{"formula": "Mg2Si2AsP3", "sg": "C2, no. 5", "xc": "r²SCAN", "bulk modulus B0 [GPa]": 75}
{"formula": "MgNb15N20", "sg": "Cm", "case": "no spin", "xc": "r²SCAN", "volumetric mass density [g/cm3]": 6.96, "energy of cohesion [eV per atom]": 6.60, "DOS(EF) [per eV per atom]": 0.124}
{"formula": "Zr2Te3", "sg": "C2/m, no. 12", "xc": "r2SCAN+rVV10", "magnetic moment [μB/atom]": 0.00}
{"formula": "ScWN3", "sg": "C2/c", "xc": "r²SCAN", "E_f [eV per atom]": -1.14}
{"formula": "KLaSiSe4", "sg": "P2_1, no. 4", "xc": "r²SCAN", "V/N [A^3/atom]": 29.8}
{"formula": "Ag2CdSiTe2S2", "sg": "C2, no. 5", "xc": "derived from a search for surface states (r2SCAN)", "remark": "may differ on a face or cut of like energy", "surface band gap as a percentage of the bulk gap at the semi-local level [%]": 100}
{"formula": "HfVN2", "sg": "P63/mmc", "xc": "HSE06", "calculated lowest direct bandgap [eV]": 0.96}
{"formula": "Hg7Cd24PdTe32", "sg": "Cmm2, no. 35", "xc": "r2SCAN+rVV10", "remark": "the magnetic order is undecided", "magnetic moment [μB/atom]": 0.03}